an independent-particle absorption spectrum with spin-orbit coupling (r2SCAN, with HSE06's shift) gives Tl2SnTeSe4 (I4/mcm) (gap: HSE06, wavelength: 589, thickness: 500) a theoretical optical absorption edge minus bandgap (with SOC) of 0.07 eV, a real part of the complex refractive index at 589 nm including spin-orbit effects of 4.61 and a SOC-included refractive-index anisotropy Δn at 589 nm of 1.333.

an independent-particle absorption spectrum with spin-orbit coupling (r2SCAN, with HSE06's shift) gives Y2Te3 (No. 70) (gap: HSE06, wavelength: 589, thickness: 500) a theoretical optical absorption edge minus bandgap (with SOC) of 1.01 eV, a real part of the complex refractive index at 589 nm including spin-orbit effects of 3.78 and a SOC-included refractive-index anisotropy Δn at 589 nm of 0.020.

an independent-particle absorption spectrum with spin-orbit coupling (r2SCAN, with HSE06's shift) predicts that Cs2Mg2Te3 (C2/m) (gap: HSE06, wavelength: 589, thickness: 500) has a theoretical optical absorption edge minus bandgap (with SOC) of 0.47 eV, a real part of the complex refractive index at 589 nm including spin-orbit effects of 2.29 and a SOC-included refractive-index anisotropy Δn at 589 nm of 0.028.

an independent-particle absorption spectrum with spin-orbit coupling (r2SCAN, with HSE06's shift) gives AgGaTe2 (I-42d) (gap: HSE06, wavelength: 589, thickness: 500) a theoretical optical absorption edge minus bandgap (with SOC) of 0.13 eV, a real part of the complex refractive index at 589 nm including spin-orbit effects of 3.77 and a SOC-included refractive-index anisotropy Δn at 589 nm of 0.059.